Computed values

[LAK ΔSCF on r²SCAN geometries] orthorhombic Hf0.5Zr0.5O2 between W(001) electrodes, W atom (bonded to 1 N at 1.90 Å and 9 W at 2.66 to 3.40 Å; bonded to the added N; in the electrode's outer plane that the polarization points away from) at N on O's site (1.8 Å into the orthorhombic Hf0.5Zr0.5O2 from the electrode's outer plane that the polarization points away from) in a stack (remark: atoms' shifts narrowly missed their lab check; one small model of the interface): ΔEB(W 4f) relative to the same atom in the defect-free system = 0.18 eV
[PBEsol ΔSCF on HSE06+D3(BJ) geometries] single-layer WSe2 with an amorphous HfO2 overlayer, W atom (bonded to 5 Se at 2.48 to 2.53 Å and 1 W at 3.14 Å; 2.6 Å from the defect's centre; 3.1 Å into the monolayer WSe2 from the other interface) at a Se vacancy (charge -2; 1.6 Å into the monolayer WSe2 from the interface) in a stack (remark: atoms' shifts narrowly missed their lab check; one small model of the interface): ΔEB(W 4f) relative to the same atom in the defect-free system = -1.19 eV, initial-state contribution to the W 4f core-level shift relative to the same atom without the defect = -1.14 eV, ΔEB^final(W 4f), screening term only, vs. the same atom without the defect = -0.05 eV